First-principles data

WC predicts that LaYAl2O6 [P4/mmm] (external pressure of 20 GPa) has a CBM effective mass of 0.46 m0.
optB88-vdW gives ordered MoS1.5Se0.5 [P21/m] ([010] axis strained uniaxially by +1%) (remark: doubtful) a CBM effective mass of 0.83 m0.
r2SCAN predicts that CsH2PO3Te [Cm] has a CBM effective mass of 0.82 m0.
PBE gives Rb2PtI6 [Fm-3m] a CBM effective mass of 0.38 m0.